Within rev-vdW-DF2, BCl₃ on clean Co(0001) (undissociated, 1.19 molecules/nm²) (remark: at best metastable, as a reacted form is lower in r2SCAN+rVV10) is found to have a shortest interfacial Cl-Co bond, adsorbate Cl to substrate Co of 2.38 Å.